Simulation summary

We ran transition-state theory with Eckart tunneling on ωB97M-V//ωB97X-D3(BJ) on the gas-phase conversion of Rh(CH2CHCH2)3 to Rh(CH2CHCH2)2Cl via protonolysis by HCl with release of CH3CHCH2 (remark: this method missed its lab check on rates) and found that its log10 rate constant (cm3 molecule-1 s-1, 100 °C, high-P limit) is -19.7, its log10 rate constant (cm3 molecule-1 s-1, 200 °C, high-P limit) is -18.4, its log10 rate constant (cm3 molecule-1 s-1, 300 °C, high-P limit) is -17.6 and its log10 rate constant (cm3 molecule-1 s-1, 400 °C, high-P limit) is -17.0.